{"formula": "Ni₄TaP₂", "sg": "P4₂/mnm, tetragonal", "xc": "r²SCAN+rVV10", "remark": "doubtful: it includes the strain energy of another functional's geometry", "formation enthalpy [eV atom⁻¹]": -0.62}
{"formula": "TlBr", "sg": "Cmcm", "case": "sheet, 2 layers", "xc": "HSE06", "VBM depth below vacuum [eV]": 5.61}